Simulation summary

We ran r²SCAN+rVV10 on RbLaSe2 (R-3m) and found that its per-atom electron population of the occupied Rb(4p) states is 6.0, its centroid of the occupied Rb 4p PDOS (E_VBM = 0) is -10.04 eV, its per-atom electron population of the occupied La(5d) states is 1.7, its per-atom electron population of the occupied La(4f) states is 0.2, its centroid of the occupied La 4f PDOS (E_VBM = 0) is -0.56 eV and its per-atom electron population of the occupied Se(4p) states is 4.9.
We ran r²SCAN+rVV10 on Ba5PtAs2O (Cmc2_1) and found that its per-atom electron population of the occupied Ba(5p) states is 5.9, its centroid of the occupied Ba 5p PDOS (E_VBM = 0) is -13.12 eV, its per-atom electron population of the occupied Pt(5d) states is 9.6, its centroid of the occupied Pt 5d PDOS (E_VBM = 0) is -2.22 eV, its per-atom electron population of the occupied As(4s) states is 1.8 and its centroid of the occupied As 4s PDOS (E_VBM = 0) is -8.89 eV.